Computed values

Crystal & Space group & Theory & Remark & Energy of mixing from Hf3AlN and Zr3AlN in the Cmcm structure [meV/atom] \\
\hline
Hf2ZrAlN & Cmc21, No. 36 & AM05 & doubtful: it includes the strain energy of another functional's geometry & -1.136 \\